Simulation summary

Crystal; Symmetry; Case; Functional; Result; experimental value
MoTlOCl4; -; sheet; HSE03; "theoretical maximum bandgap in the neighbourhood of the Fermi energy 2.063 eV; theoretical ε(lowest unoccupied) − ε(highest occupied) 2.063 eV; highest spin moment of any atom 0.465 μ_B"; -
zincite (ZnO); -; Se at the Zn position (Se_{Zn}), 1/18 substitution; GW (G0W0@r2SCAN); "theoretical maximum bandgap in the neighbourhood of the Fermi energy 1.967 eV; theoretical ε(lowest unoccupied) − ε(highest occupied) 1.967 eV"; undoped ZnO (wurtzite, P63mc): band gap 3.2 eV
Ga4AlAs5; I-4m2; neutral Ga-on-Al antisite, 50-atom cell; HSE06; "theoretical maximum bandgap in the neighbourhood of the Fermi energy 1.550 eV; theoretical ε(lowest unoccupied) − ε(highest occupied) 1.550 eV"; Al0.2Ga0.8As (alloy, F-43m): band gap 1.7 eV (film, host layers of quantum well solar cell)
Si3Ge2Sn; I-4m2; -; HSE06; "theoretical maximum bandgap in the neighbourhood of the Fermi energy 0.698 eV; theoretical ε(lowest unoccupied) − ε(highest occupied) 0.698 eV"; -